crystal & symmetry & case & functional & result \\
\hline
AlN3ScY & P3m1 & +0.8% uniaxial strain along [1-100] & r2SCAN & a-axis length 3.210 Å; cell parameter along the c axis 7.752 Å; D_calc 4.897 g/cm3; mean NN distance 2.216 Å; minimum distance from Al to its nearest neighbors 2.141 Å; maximum distance from Al to its first-shell neighbors 2.194 Å \\
GeHgS & P3m1 & +1.2% biaxial strain in the (0001) plane & BEEF-vdW & energy relative to the unstrained structure 1.130 meV per atom; mean in-plane stress σ_∥ (positive = tensile) 0.560 GPa \\